{"formula": "C16H10HgN4O2", "sg": "P-1", "xc": "r2SCAN+D3(BJ)", "compression modulus [GPa]": 16}
{"formula": "BaHgSnSr", "sg": "F4̄3m, No. 216", "xc": "DFT (r2SCAN)", "compression modulus [GPa]": 31}
{"formula": "ZrPo", "sg": "P63/mmc", "xc": "DFT-PBEsol", "compression modulus [GPa]": 87}
{"formula": "TlCdSbBr6", "sg": "P312", "xc": "PET-OMAD-S (machine-learned potential)", "compression modulus [GPa]": 16}
{"formula": "Pt7Pb", "sg": "Fm-3m", "xc": "PET-OMAD-S (machine-learned potential)", "compression modulus [GPa]": 213}
{"formula": "LaTi2FeO6", "sg": "R3", "xc": "PET-OMat-S (machine-learned potential)", "compression modulus [GPa]": 163}
{"formula": "AlC₄LiN₄", "sg": "P4̄3m, No. 215", "xc": "PET-OMAD-S+D3(BJ) (machine-learned potential)", "compression modulus [GPa]": 32}
{"formula": "TiMnIrSn", "sg": "F-43m", "xc": "DFT (r2SCAN)", "compression modulus [GPa]": 217}